DFT results

Calculations on CuNb2Si2 (Immm, no. 71) with r2SCAN+SOC yield a near-Fermi-level density of states (DOS, window half-width ≈ 0.2 eV) of 0.426 states/eV per atom.
Calculations on substitutional rhenium on the lutetium site in lutetium orthovanadate (LuVO4) (C2/c, no. 15) (substituted fraction x = 1/4) with PBEsol (remark: doubtful: two programs disagree under PBEsol) yield a largest single-site spin moment (m_max) of 1.148 μB.
With r2SCAN+D3(BJ), we obtain for substitutional silver on the mercury site in ordered Hg0.25Zn0.75Se (Pmn21, no. 31) (substituted fraction x = 1/4) a computed widest gap in the density of states around E_F of 1.139 eV and a computed ε(lowest unoccupied) − ε(highest occupied) of 0.000 eV.
Calculations on BaNi2Ga2 (I4/mmm) with HSEsol yield a near-Fermi-level density of states (DOS, window half-width ≈ 0.2 eV) of 0.482 states/eV per atom.
Calculations on NbSe2Cl2 (P-1, no. 2) with HSE06+D3 yield a computed minimum vertical band gap of 2.033 eV and a directionally averaged hole effective mass (harmonic mean) of 2.624 m₀.
Calculations on substitutional gallium on the germanium site (site 2 of 2) in ordered Sn0.25Ge0.125Si0.625 (P3m1, no. 156) (substituted fraction x = 1/6) with r2SCAN yield a substitution energy of 0.1 eV.
With optB88-vdW, we obtain for the (10-10) face of ZrSc2N3 (P-3m1, no. 164) (film 8.3 angstroms in thickness) a workfunction of 3.5 eV.
With r2SCAN, we obtain for Ti8SnGeN4O2 (Imm2) a density ρ of 5.902 g/cm3, an avg. NN distance r_NN of 2.183 Å, an a-axis length of 3.040 Å, a b lattice parameter of 23.31 Å, a lattice parameter c of 5.260 Å and a mean separation ⟨d⟩ between tin and its 12 closest neighbors of 2.944 Å.
Calculations on the (0 1 0) face of AlGa2B2P5 (Cm, no. 8) (film 7.1 angstroms in thickness) with PBEsol yield a VBM depth below vacuum of 5.4 eV.
With PBEsol, we obtain for substitutional lead on the arsenic site (site 4 of 4) in Zr7As4 (P-1, no. 2) (substituted fraction x = 1/16) a near-Fermi-level density of states (DOS, window half-width ≈ 0.4 eV) of 0.720 states/eV per atom.
Calculations on the (11-20) face of GaNiLa (P63/mmc, no. 194) (film 4.3 angstroms in thickness) with PBEsol yield a workfunction of 3.6 eV.
Calculations on AlB2P2As (I-4m2, no. 119) with PET-OMAD-S+D3(BJ) (machine-learned potential) yield a single-crystal elastic constant C44 of 87.93 GPa, a ν_H of 0.260, a Vickers hardness (empirical model) of 10.88 GPa, a longitudinal acoustic velocity (polycrystalline average) of 7.945 km/s, a polycrystalline shear wave velocity of 4.527 km/s and a θ_D^el of 612.9 K.